Computed values

With r2SCAN+rVV10, we obtain for RhSrBaAs [Amm2] an interband ε2 (3 eV) of 9.3 and an interband ε2 (5 eV) of 6.1.